Calculated properties

Formula, Case, Theory, Remark, Result
amorphous InGaZnO_x (In/Ga/Zn molar ratio 1/2/1), "O atom (bonded to 2 In, 1 Ga and 1 Zn; 2.74 Å from the defect) at an O vacancy holding two H (charge 0; as two H on metals; the missing O was bonded to 1 Ga and 3 Zn; nearest metals Zn at 1.7 Å, Zn at 1.9 Å, Zn at 1.9 Å, Ga at 2.4 Å and In at 3.5 Å)", HSE06 on r2SCAN geometries, such values missed their lab check; a learned potential made the glass; includes a lasting rearrangement of the glass, quadrupole coupling C_Q of ¹⁷O 1.53 MHz
amorphous Ga-Zn oxide (Ga:Zn = 1:2), "O atom (neighbours Zn at 1.86 Å (which has 3 O), Ga at 1.87 Å (4 O), Ga at 1.97 Å (4 O); 2.21 Å from the defect) at an O vacancy (charge +2; the missing O was bonded to 1 Ga and 3 Zn; nearest metals Ga at 2.1 Å, Zn at 2.2 Å, Zn at 2.4 Å, Zn at 3.1 Å and Zn at 3.1 Å)", HSE06 on r2SCAN geometries, "such values missed their lab check; a learned potential made the glass; the sign means little, as η is near 1", quadrupole coupling C_Q of ¹⁷O 5.23 MHz; field-gradient asymmetry η 0.94
underdense amorphous InGaZnO₄ of density 5.53 g/cm³, "O atom (bonded to 1 In and 2 Zn; to 2 In and 2 Zn without the defect; 3.35 Å from the defect) at interstitial H (charge +1; as a hydroxyl; nearest metals In at 2.6 Å, Ga at 2.6 Å, In at 3.0 Å, Ga at 3.0 Å and Zn at 3.5 Å)", HSE06 on r2SCAN geometries, such values missed their lab check; a learned potential made the glass; includes a lasting rearrangement of the glass, quadrupole coupling C_Q of ¹⁷O 2.95 MHz
amorphous In-Zn-O with In:Zn = 5:1, "O atom (bonded to 2 In and 2 Zn; 3.81 Å from the defect) at interstitial H (charge -1; as H on metal; nearest metals In at 1.9 Å, In at 1.9 Å, Zn at 2.8 Å, Zn at 2.9 Å and In at 3.1 Å)", r²SCAN, such values missed their lab check; a learned potential made the glass; usually not the lowest form at this charge; includes a lasting rearrangement of the glass, quadrupole coupling C_Q of ¹⁷O -2.43 MHz; field-gradient asymmetry η 0.83
amorphous In-Ga-Zn oxide (In:Ga:Zn = 1:1:2), "O atom (bonded to 1 In and 3 Zn at 1.98 to 2.10 Å), defect-free, quenched sample 2", HSE06 on r2SCAN geometries, such values missed their lab check; a learned potential made the glass, quadrupole coupling C_Q of ¹⁷O 4.26 MHz
Ga₂O₃ in the amorphous state, "O atom (bonded to 3 Ga; 3.92 Å from the defect) at interstitial H (charge -1; as H on metal; nearest metals Ga at 1.6 Å, Ga at 1.7 Å, Ga at 2.5 Å, Ga at 2.6 Å and Ga at 3.2 Å)", r²SCAN, such values missed their lab check; a learned potential made the glass; usually not the lowest form at this charge, quadrupole coupling C_Q of ¹⁷O 5.71 MHz; field-gradient asymmetry η 0.14
In₂O₃ in the amorphous state, "O atom (neighbours In at 2.04 Å (which has 5 O), In at 2.14 Å (5 O), In at 2.18 Å (5 O), In at 2.19 Å (6 O); 3.24 Å from the defect) at an O vacancy holding one H (charge +1; as H on metal; the missing O was bonded to 3 In; nearest metals In at 2.0 Å, In at 2.2 Å, In at 2.5 Å, In at 3.2 Å and In at 3.7 Å)", r²SCAN, "such values missed their lab check; a learned potential made the glass; the sign means little, as η is near 1", quadrupole coupling C_Q of ¹⁷O 1.64 MHz; field-gradient asymmetry η 0.98
amorphous InGaZnO_x (In/Ga/Zn molar ratio 2/1/3), "O atom (bonded to 1 In, 1 Ga and 2 Zn; 3.56 Å from the defect) at interstitial H (charge +1; as a hydroxyl; nearest metals Zn at 2.5 Å, In at 2.7 Å, In at 2.7 Å, In at 2.7 Å and Zn at 2.9 Å)", HSE06 on r2SCAN geometries, such values missed their lab check; a learned potential made the glass; includes a lasting rearrangement of the glass, quadrupole coupling C_Q of ¹⁷O -3.06 MHz
amorphous In-Ga-Zn oxide (In:Ga:Zn = 4:1:1), "O atom (bonded to 2 In and 1 Ga; 2.40 Å from the defect) at an O vacancy holding two H (charge +2; as one H on metal and a hydroxyl; the missing O was bonded to 2 In, 1 Ga and 1 Zn; nearest metals In at 1.6 Å, Ga at 2.4 Å, In at 2.5 Å, Zn at 2.8 Å and In at 3.7 Å)", r²SCAN, such values missed their lab check; a learned potential made the glass, quadrupole coupling C_Q of ¹⁷O 6.09 MHz; field-gradient asymmetry η 0.29
amorphous In-Zn oxide (In:Zn = 1:1), "O atom (bonded to 1 In and 3 Zn; 2.71 Å from the defect) at interstitial H (charge -1; as H on metal; nearest metals Zn at 1.8 Å, In at 1.9 Å, Zn at 2.0 Å, Zn at 3.0 Å and In at 3.1 Å)", HSE06 on r2SCAN geometries, such values missed their lab check; a learned potential made the glass; it may ionize in a larger cell; usually not the lowest form at this charge, quadrupole coupling C_Q of ¹⁷O 2.16 MHz
amorphous In-Ga-Zn oxide (In:Ga:Zn = 10:1:1), "O atom (bonded to 3 In; 2.96 Å from the defect) at an O vacancy (charge +2; the missing O was bonded to 3 In; nearest metals In at 2.3 Å, In at 2.3 Å, In at 2.5 Å, In at 3.1 Å and In at 3.2 Å)", HSE06 on r2SCAN geometries, such values missed their lab check; a learned potential made the glass, quadrupole coupling C_Q of ¹⁷O 4.72 MHz
amorphous InGaZnO_x (In/Ga/Zn molar ratio 1/3/2), "O atom (bonded to 3 Ga; 3.77 Å from the defect) at interstitial H (charge -1; as a hydroxyl; nearest metals Ga at 2.4 Å, Zn at 2.5 Å, In at 3.1 Å, Ga at 3.4 Å and Zn at 3.7 Å)", LAK on r2SCAN geometries, "such values missed their lab check; a learned potential made the glass; it may ionize in a larger cell; metals trap two of the electrons, and in HSE06 such forms are almost never as stable as charge +1", quadrupole coupling C_Q of ¹⁷O 5.48 MHz